SevenNet-0 (machine-learned potential) gives ordered Si$_{0.625}$Ge$_{0.375}$ (No. 215) (-0.75% [110] uniaxial strain) a lowest optical phonon at the zone centre (negative if imaginary) of 117.6 cm⁻¹.
PBE+D3(BJ) gives AsSbSe$_{2}$Te (No. 160) a lowest optical phonon at the zone centre (negative if imaginary) of 52.49 cm⁻¹.